Computed values

Task: estimate the GFN1-xTB (tight binding) result for W2MoS6 (Cm) (+2.4% biaxial strain in the (001) plane, other dimensions held).
Answer: directionally averaged hole effective mass (harmonic mean) 0.754 m_0, strain energy per atom 8.267 meV per atom and average in-plane stress (tensile positive) 3.001 GPa

Task: estimate the DFT-PBEsol result for ScInN2 (P4/mmm) (-1.5% uniaxial strain along [001]) (remark: doubtful).
Answer: directionally averaged hole effective mass (harmonic mean) 0.570 m_0

When unstrained SnSe (orthorhombic, Pnma) is measured, the hole mass is 0.15 m_e (density-of-states).
Task: estimate the rev-vdW-DF2 result for alpha-SnSe (Pnma) (+1.5% uniaxial strain along [100]) (remark: doubtful).
Answer: directionally averaged hole effective mass (harmonic mean) 0.230 m_0

Q: What does DFT-r2SCAN give for MgMnSSe (R3m) (remark: not the ground state)?
A: The directionally averaged hole effective mass (harmonic mean) is 0.607 m_0 and the maximum atom-resolved spin moment is 4.373 μ_B.

Task: estimate the DFT-PBE result for CaAl2HfO6 (P4/mmm) (at 6 GPa).
Answer: directionally averaged hole effective mass (harmonic mean) 0.811 m_0

Q: What does GLLB-SC give for W2Mo2S5Se3 (Pm)?
A: The directionally averaged hole effective mass (harmonic mean) is 0.811 m_0.

Q: What does DFT-PBEsol give for silica (C2/c) (remark: doubtful)?
A: The directionally averaged hole effective mass (harmonic mean) is 2.521 m_0.

Task: estimate the DFT-PBE result for Sn3GeSi2N8 (Pm) (+1.6% biaxial strain in the (010) plane) (remark: doubtful).
Answer: directionally averaged hole effective mass (harmonic mean) 6.448 m_0

Task: estimate the DFT-PBE result for ScCu2GaO4 (P-3m1) (remark: doubtful).
Answer: directionally averaged hole effective mass (harmonic mean) 1.338 m_0

Task: estimate the PBE+D3(BJ) result for Zn3S2Se (P3m1) (+2.4% biaxial strain in the (11-20) plane, other dimensions held).
Answer: directionally averaged hole effective mass (harmonic mean) 0.320 m_0, strain energy per atom 12.02 meV per atom and average in-plane stress (tensile positive) 3.647 GPa

Q: What does DFT-PBEsol give for Sc2GaAlO6 (Cm) (-0.75% uniaxial strain along [100]) (remark: doubtful)?
A: The directionally averaged hole effective mass (harmonic mean) is 1.660 m_0.

Q: What does DFT-PBE give for KSrCO3F (P-6m2) (+1% biaxial strain in the (0001) plane) (remark: doubtful)?
A: The directionally averaged hole effective mass (harmonic mean) is 2.043 m_0.

Task: estimate the DFT-PBEsol result for Al2AsSb (R3m).
Answer: directionally averaged hole effective mass (harmonic mean) 0.170 m_0, polycrystalline shear modulus in the Voigt-Reuss-Hill approximation 33.62 GPa, aggregate Young's modulus Y (VRH) 85.25 GPa, elastic stiffness c11 110.6 GPa and elastic stiffness c12 37.85 GPa

Q: What does PBEsol+D3(BJ) give for Li6NI3 (I4/m)?
A: The directionally averaged hole effective mass (harmonic mean) is 1.167 m_0.

Q: What does DFT-PBE give for LuGaO3 (C2/m)?
A: The directionally averaged hole effective mass (harmonic mean) is 2.422 m_0.

Q: What does mBJ give for Sr2ScTaO6 (Amm2) (remark: doubtful)?
A: The directionally averaged hole effective mass (harmonic mean) is 1.671 m_0.

Q: What does r2SCAN+D3(BJ) give for antimony sulfoiodide (Pnma) (remark: doubtful)?
A: The directionally averaged hole effective mass (harmonic mean) is 0.606 m_0.

Q: What does DFT-PBE give for HfZrC2O8 (I-4m2) (at 3 GPa) (remark: doubtful: the k-points may have missed a band edge, or a crossing of bands)?
A: The directionally averaged hole effective mass (harmonic mean) is 2.117 m_0.

Q: What does PW91 give for MgCdZn3S5 (R3m)?
A: The directionally averaged hole effective mass (harmonic mean) is 0.560 m_0.

Q: What does DFT (LDA) give for Ba2PSbO6 (Fm-3m) (remark: doubtful)?
A: The directionally averaged hole effective mass (harmonic mean) is 0.928 m_0.

Q: What does rev-vdW-DF2 give for Lu2Ge2O5 (P-3m1)?
A: The directionally averaged hole effective mass (harmonic mean) is 1.820 m_0.

Q: What does DFT (LDA) give for Ga3Sc2AlPN5 (P3) (+4.5% biaxial strain in the (11-20) plane)?
A: The directionally averaged hole effective mass (harmonic mean) is 0.421 m_0.

Task: estimate the DFT-PBE result for YAlN2 (P3m1).
Answer: directionally averaged hole effective mass (harmonic mean) 1.779 m_0, polycrystalline shear modulus in the Voigt-Reuss-Hill approximation 41.87 GPa, aggregate Young's modulus Y (VRH) 113.6 GPa, elastic stiffness c11 197.6 GPa and elastic stiffness c12 83.25 GPa

Q: What does GLLB-SC give for Ga4B3P7 (Cm) (+1.5% uniaxial strain along [001])?
A: The directionally averaged hole effective mass (harmonic mean) is 0.287 m_0.